Simulation summary

Formula, Symmetry, System, Theory, Solution energy of Au [eV], Enthalpy of solution of Au at saturation [eV], ΔV per Au atom [Å^3]
Zr6N5, C2/m, dilute limit of Au doping, r²SCAN, 3.15, 4.53, 19.8
FeGe, C2/m, dilute Au solute, r²SCAN, 0.25, 0.25, 4.7
PtGe64, R-3m, dilute limit of Au doping, r²SCAN, 0.31, 0.31, 10.5